First-principles data

Q: What does SG4 give for CsRbLi<sub>2</sub>S<sub>2</sub> (cesium rubidium lithium sulfide) (space group P4mm)?
A: The E<sub>f</sub> is -1.14 eV/atom.

Q: What does PBEsol give for potassium niobium oxide (space group Amm2) (+1.6% biaxial strain in the (010) plane, other dimensions held)?
A: The lowest Γ-point phonon frequency excluding acoustic modes (imaginary reported as negative) is -171.4 cm⁻¹, the mean electronic dielectric constant ε<sub>∞</sub> is 5.415 and the static refractive index n(0) averaged over directions is 2.327.
Experimentally, unstrained KNbO3 (Amm2) has an electronic permittivity of 4.69 and a refractive index of 2.33 (at 633 nm).

Q: What does r²SCAN give for RbNa<sub>2</sub>CuS<sub>2</sub> (rubidium sodium copper sulfide) (space group I4/mmm)?
A: The mean electronic dielectric constant ε<sub>∞</sub> is 3.372, the static refractive index n(0) averaged over directions is 1.836 and the extraordinary minus ordinary refractive index is 0.180.

Q: What does r²SCAN give for Sr2GeO4 (space group Ama2) (-3% biaxial strain in the (010) plane)?
A: The distance from oxygen to the furthest atom in its first coordination sphere is 1.765 Å and the strain perpendicular to the (010) plane is 4.750 %.

Q: What does HSEsol give for hafnium ditelluride (space group C2/m)?
A: The near-Fermi-level density of states (DOS, window half-width ≈ 0.4 eV) is 0.142 states/eV per atom.

Task: estimate the r²SCAN result for Ba2ZrSnN4 (space group I-4).
Answer: density 5.851 g/cm3, mean NN distance 2.247 Å, unit cell dimension a 6.040 Å, unit cell dimension c 8.410 Å and average of the 4 shortest interatomic distances from the Sn site 2.078 Å

Q: What does r²SCAN give for Mg<sub>3</sub>GaN (magnesium gallium nitride) (space group Pm-3m)?
A: The density is 3.382 g/cm3, the mean NN distance is 2.303 Å, the unit cell dimension a is 4.253 Å and the average of the 12 shortest interatomic distances from the Ga site is 3.007 Å.

Q: What does PBEsol give for intermetallic Zr<sub>3</sub>FeZn<sub>2</sub> (space group P4/mmm)?
A: The E<sub>f</sub> is -0.27 eV/atom.

Q: What does optB88-vdW give for InGaB<sub>2</sub>P<sub>3</sub>Sb (space group Cm)?
A: The near-Fermi-level density of states (DOS, window half-width ≈ 0.2 eV) is 0.126 states/eV per atom.

Task: estimate the r²SCAN result for intermetallic YRhZn (space group Cmcm).
Answer: cell volume per atom 18.8 Å^3/atom

Task: estimate the DD-r²SCANH result for ordered ZnS<sub>0.5</sub>Te<sub>0.5</sub> (space group R3m).
Answer: calculated direct gap E<sub>g</sub>,dir 1.567 eV

Task: estimate the HSE06 result for rhombohedral perovskite LaCuO<sub>3</sub> (-2.4% uniaxial strain along [0001]).
Answer: calculated E<sub>g</sub> 0.00 eV

Q: What does r²SCAN give for In<sub>2</sub>AlAsSb<sub>2</sub> (space group P3m1) (+1% biaxial strain in the (0001) plane)?
A: The strain perpendicular to the (0001) plane is -0.548 %.

Task: estimate the r²SCAN+D3(BJ) result for Al<sub>4</sub>SeS<sub>3</sub>H<sub>4</sub> (space group P1).
Answer: density 2.039 g/cm3, mean NN distance 1.797 Å, unit cell dimension a 3.604 Å, lattice parameter b 6.235 Å, avg. distance from Se to its 3 NNs 2.418 Å and avg. distance from S to its 3 NNs 2.314 Å

Task: estimate the HSEsol+SOC result for intermetallic IrPdCuGa (space group F-43m) (-1% biaxial strain in the (001) plane).
Answer: cell volume per atom 13.1 Å^3/atom

Task: estimate the HSE06 result for CoBiTe (cobalt bismuth telluride) (space group Pmn2<sub>1</sub>).
Answer: cell volume per atom 22.0 Å^3/atom

Q: What does PBEsol+DMFT give for intermetallic Nb<sub>2</sub>VW (space group Fm-3m)?
A: The largest screened d-shell local moment in the paramagnetic phase is 0.561 Bohr magnetons, the maximum instantaneous local moment of a d shell is 1.958 Bohr magnetons and the quasi-particle mass in units of the bare band mass is 1.284.

Q: What does r²SCAN+SOC give for V2PdCu (space group P4/mmm)?
A: The near-Fermi-level density of states (DOS, window half-width ≈ 0.2 eV) is 1.005 states/eV per atom and the mean Fermi velocity ⟨v<sub>F</sub>⟩ is 3.257 10⁵ m/s.

Q: What does vdW-DF-cx give for intermetallic KSrMgIn (space group F-43m)?
A: The calculated E<sub>g</sub> is 0.00 eV.

Q: What does r²SCAN give for BaPdO<sub>3</sub> (barium palladium oxide) (space group P6<sub>3</sub>mc)?
A: The unit cell dimension a is 5.720 Å, the unit cell dimension c is 5.327 Å, the density is 6.419 g/cm3, the mean NN distance is 2.163 Å and the avg. distance from Pd to its 6 NNs is 2.014 Å.

Q: What does HSE06 give for Rb<sub>2</sub>LiYI<sub>6</sub> (rubidium lithium yttrium iodide) (space group Fm-3m) (on the lattice of Cs2LiYI6)?
A: The mean NN distance is 3.255 Å and the average of the 12 shortest interatomic distances from the Rb site is 4.255 Å.

Task: estimate the PBEsol+DMFT result for copper(II) oxide (space group Pca2<sub>1</sub>) (on the lattice of SnO).
Answer: largest screened d-shell local moment in the paramagnetic phase 0.800 Bohr magnetons and maximum instantaneous local moment of a d shell 0.929 Bohr magnetons

Q: What does GAM give for NiZnAs (nickel zinc arsenide) (space group P4/nmm)?
A: The near-Fermi-level density of states (DOS, window half-width ≈ 0.2 eV) is 0.454 states/eV per atom.

Task: estimate the r²SCAN result for LiVF6 (space group C2/m) (-1.2% uniaxial strain along [001]).
Answer: distance from vanadium to the furthest atom in its first coordination sphere 1.780 Å and mean transverse normal strain 0.097 %